Calculations on trigonal Ga₂TeS in P3̄m1 with rev-vdW-DF2 yield a hole effective mass (harmonic mean over directions) of 0.262 m0. With DFT (LDA), we obtain for monoclinic SnGe₃Se₈ in C2 a hole effective mass (harmonic mean over directions) of 0.461 m0. With DFT-PBEsol, we obtain for trigonal Sn₂SrTe₃ in P3̄m1 a hole effective mass (harmonic mean over directions) of 0.166 m0, a VRH shear modulus G of 25.02 GPa, a modulus of elasticity (Hill average) of 62.74 GPa, a C11 of 73.13 GPa and a C12 of 18.90 GPa. With MS1, we obtain for monoclinic Bi₃SbGa₂Te₉ in Cm (remark: doubtful: the gap is so narrow that the bands may be inverted) a hole effective mass (harmonic mean over directions) of 0.359 m0.